When interstitial carbon in the asymmetric Σ17 (1 $\bar{5}$ 5)/($\bar{7}$ $\bar{1}$ 1) boundary with 61.9° misorientation in fluorite-structured CoSi$_{2}$ (site ranked 2 of 107 from the most stable by a learned potential, 0.99 solute atoms per nm²) is calculated with PBEsol (remark: not checked against measurements; may depend on the cell's size), the energy change on segregation from the most stable site in bulk CoSi$_{2}$ (negative for binding) is -1.00 eV.